[HSE06] LiAlS2 (P41212): calculated band gap = 4.86 eV
[HSE06] tetragonal ScCs3Cl6 (I4/m): calculated band gap = 5.67 eV
[r2SCAN+U] tetragonal OsFeO4 (P-421m): calculated band gap = 0.18 eV
[HSE06] Gd2CF2 (P-3m1): calculated band gap = 1.87 eV
[r2SCAN] rhombohedral ScGaB2O6 (R-3): calculated band gap = 5.04 eV
[r2SCAN] cubic Re2NaO6 (Fm-3m): calculated band gap = 0.00 eV
[HSE06] tetragonal Sn5Pb4Cs4 (I4mm): calculated band gap = 1.58 eV
[HSE06] monoclinic InAuSiSe4 (C2/c): calculated band gap = 2.19 eV
[r2SCAN+rVV10] orthorhombic SnAu2BaS4 (C2221): calculated band gap = 0.97 eV
[r2SCAN+U] monoclinic Fe5CoO8 (P2/c): calculated band gap = 1.08 eV
[r2SCAN] tetragonal RuMnSb (P4/nmm): calculated band gap = 0.00 eV
[r2SCAN+U] Ni4MnO8 (P1): calculated band gap = 0.13 eV
[GW (G0W0@r2SCAN)] tetragonal AsCl8B (P-42m), start: r²SCAN: calculated band gap = 3.87 eV
[HSE06] Li9BN4 (C2/m): calculated band gap = 3.01 eV
[HSE06] hexagonal OsCrBa2O6 (P-6m2): calculated band gap = 2.68 eV
[vdW-DF-cx] monoclinic BiCaS2I (C2/m): calculated band gap = 1.67 eV
[an optimally tuned hybrid with spin-orbit coupling] monoclinic LaSrNI2 (C2/m): calculated band gap = 3.30 eV
[HSE06] trigonal ThSrBr6 (P-31c): calculated band gap = 5.46 eV
[HSE06] rhombohedral Pt3K2S4 (R-3m): calculated band gap = 2.60 eV
[r2SCAN] monoclinic Al2Mg2SrN4 (Cm): calculated band gap = 3.09 eV
[PBE] tetragonal Mn4KSb2As (P4/mmm): calculated band gap = 0.00 eV
[r2SCAN] Bi3O3(OH)Cl2 (P1): calculated band gap = 3.41 eV
[PBE] tetragonal Al8Ti (I4/mmm): calculated band gap = 0.00 eV
[r2SCAN] Er3ReSi2 (P63/mcm) (remark: 4f levels left out): calculated band gap = 0.00 eV